compound	space group	system	method	ε_∞ used in AMSET
CdAs2	Pna21	temperature: 900, bands: hse06, carriers: electrons, doping: 19	perturbation theory (r2SCAN)	10.6
Sb2TeS2	Pnma	temperature: 900, bands: hse06, carriers: holes, doping: 19	perturbation theory (r2SCAN)	12.2